Simulation summary

V3B4 in Immm, +3% uniaxial strain along [001] / r2SCAN+rVV10 / mean density of states in a window of roughly ±0.2 eV centred on EF: 0.397 states/eV per atom